DFT results

antipolar Pbca Hf0.5Zr0.5O2 (100) slab in vacuum (6 cation layers), Miller indices referred to a 10.0 × 5.2 × 5.1 Å cell, alternating Hf and Zr planes, 2 HCl adsorbed per 27 Å² cell on each surface
functional: r2SCAN+rVV10
remark: not checked against measurements
mean bond length in cation layer 1 (counted from the surface, mean of both faces): 2.216 Å
mean bond length in cation layer 2 (counted from the surface, mean of both faces): 2.140 Å
mean bond length in cation layer 3 (counted from the surface, mean of both faces): 2.141 Å